Computed values

r²SCAN predicts that the (100) surface of lead tin selenide Pb2SnSe3 (I4/mmm) (t_film = 6.4 Å) has a surface energy γ of 0.53 J/m2.
GGA-PBEsol predicts that the (10-10) surface of dimagnesium plumbide (P-3m1) (t_film = 14.7 Å) has a surface energy γ of 0.63 J/m2.